formula & space group & case & theory & E_f [eV/atom] \\
\hline
Zn4AlSbTe4 & I-4 & - & DFT-r2SCAN & -0.47 \\
MgCoO2 & Pna21 & - & r²SCAN+U & -2.08 \\
YNiF₇ & P2₁ & - & DFT-r2SCAN & -2.90 \\
SrGa2Bi2 & P63/mmc & - & DFT-r2SCAN & -0.42 \\
strontium tetrafluoroberyllate & I4₁/amd & - & DFT-r2SCAN & -3.90 \\
Li₅Mn₃P₄ & Pban & - & DFT-r2SCAN & -0.74 \\
La2Lu4O9 & C2/m & - & DFT-PBE & -3.40 \\
BaSr₃MgSe₅ & R3m & - & DFT-r2SCAN & -2.14 \\
URuGe & Pnma & - & DFT-r2SCAN & -0.54 \\
Co₂ZrGe & P6₃/mmc & - & DFT-r2SCAN & -0.38 \\
Hf₃Zr₃Te₆S₄ & R3̄m & NSP calculation & r²SCAN+rVV10 & -1.30 \\
LuCuSi & P-6m2 & - & DFT-r2SCAN & -0.67 \\
Y2CH2 & P-3m1 & - & DFT-r2SCAN & -0.68 \\
Sc₄Ti₂GeSi₃ & Amm2 & - & DFT-PBE & -0.71 \\
KPtHfTe3 & P21/m & - & DFT-r2SCAN & -0.91 \\
MnCrO₂(OH)₂ & Pc & - & r²SCAN+U & -1.76 \\